1. monoclinic Au$_2$SbSe (#8): DFT-r2SCAN (remark: metallic, and in good metals electrons carry most of the heat) bulk over shear modulus 2.47, longitudinal sound speed 2.27 km/s, transverse sound speed 1.17 km/s, mean sound speed 1.31 km/s, Debye temperature 134 K, minimum lattice thermal conductivity 0.31 W/(m K)
2. rhombohedral Ba$_2$AgAu$_6$Si (#166): DFT-r2SCAN (remark: metallic, and in good metals electrons carry most of the heat) bulk over shear modulus 3.86, longitudinal sound speed 2.99 km/s, transverse sound speed 1.31 km/s, mean sound speed 1.48 km/s, Debye temperature 151 K, minimum lattice thermal conductivity 0.37 W/(m K)
3. Y2ScPt3Si4 (P-4m2): DFT-r2SCAN (remark: metallic, and in good metals electrons carry most of the heat) bulk over shear modulus 2.70, longitudinal sound speed 4.98 km/s, transverse sound speed 2.48 km/s, mean sound speed 2.78 km/s, Debye temperature 316 K, minimum lattice thermal conductivity 0.80 W/(m K)
4. tetragonal Hf$_2$Co$_2$In (#127): DFT-r2SCAN (remark: metallic, and in good metals electrons carry most of the heat) bulk over shear modulus 1.89, longitudinal sound speed 4.41 km/s, transverse sound speed 2.46 km/s, mean sound speed 2.74 km/s, Debye temperature 317 K, minimum lattice thermal conductivity 0.79 W/(m K)